Calculated properties

* Hf2ZrS4Se2 (P-3m1): M05-2X computed largest gap near EF 3.220 eV, computed HOMO-LUMO gap 3.220 eV